## rutile TiO2 (space group P42/mnm), Fe on Ti's site, charge -1, spin 5/2, about D2h symmetry, nucleus: Ti with 6 O at 1.90 to 2.05 Å, 3.51 Å from the atom with the most spin, mean of 4 alike
DD-PBE0 on HSE06 geometries results
remark: hardly checked against measurements for such a metal
⁴⁷Ti isotropic hyperfine coupling constant: -0.44 MHz
dipolar hyperfine constant T for ⁴⁷Ti (A∥ = a$_{iso}$ + 2T): -0.14 MHz

## tetragonal SrTiO$_{3}$, titanium-site manganese, charge -2, spin 5/2, about Ci symmetry, nucleus: Ti with 6 O at 1.81 to 2.03 Å, 3.88 Å from the atom with the most spin, mean of 4 alike
PBEsol on HSE06 geometries results
remark: hardly checked against measurements for such a metal; some of the distortion may be the host's own
⁴⁷Ti isotropic hyperfine coupling constant: -0.08 MHz
dipolar hyperfine constant T for ⁴⁷Ti (A∥ = a$_{iso}$ + 2T): -0.21 MHz

## monoclinic HfO$_{2}$, hafnium-site scandium next to hafnium-site titanium, charge 0, spin 1/2, about C1 symmetry, nucleus: Ti with 7 O at 1.82 to 2.36 Å, part of the defect, 4.23 Å from the atom with the most spin
PBEsol on HSE06 geometries results
remark: transition-metal guests' couplings missed their lab check; a lower, rearranged state exists
⁴⁷Ti isotropic hyperfine coupling constant: 0.12 MHz
dipolar hyperfine constant T for ⁴⁷Ti (A∥ = a$_{iso}$ + 2T): -0.02 MHz